First-principles data

When YCuAlGa [No. 36] is calculated with DFT-PBEsol, the ΘD (elastic) is 390.5 K. We ran r2SCAN+D3(BJ) on Hf2Sn3Se10 [No. 12] ((001) biaxial strain, ε∥ = +1.5%, ε⊥ = 0) and found that its average distance from each atom to its closest neighbor is 2.695 Å, its minimum distance from Se to its nearest neighbors is 2.677 Å and its largest Se–ligand distance in the first coordination shell is 2.753 Å.